1. (211) B2 MnZn surface: r2SCAN meta-GGA surface energy 1.5 J m-2
2. (011) BaLaCuTe3 surface [Cmcm]: r2SCAN meta-GGA surface energy 0.4 J m-2
3. SrZn5 [Pnma], (100) surface: r2SCAN meta-GGA surface energy 0.9 J m-2
4. (100) Li2MgGeTe4 surface [I-4]: r2SCAN+rVV10 surface energy 0.5 J m-2
5. (210) TiCr2 surface [Fd-3m], NM calculation: r2SCAN meta-GGA surface energy 3.4 J m-2
6. CaIn2P2 [P63/mmc], (10-10) surface: r2SCAN meta-GGA surface energy 0.8 J m-2
7. (012) YTaN2 surface [Pnma]: r2SCAN meta-GGA surface energy 1.9 J m-2
8. (302) Zn2GeSiN4 surface [P21]: r2SCAN meta-GGA (remark: may be polar) surface energy 2.1 J m-2
9. (111) Mo2Si surface [I4/mcm]: r2SCAN meta-GGA surface energy 2.6 J m-2
10. naumannite (Ag2Se), (021)-oriented surface: r2SCAN meta-GGA surface energy 0.4 J m-2
11. (113) ordered Pd3Ga0.5Al0.5 surface [P4/mmm]: r2SCAN meta-GGA surface energy 1.4 J m-2
12. CuMg2AlSe4 [I-42m], (110) surface: r2SCAN+rVV10 surface energy 0.6 J m-2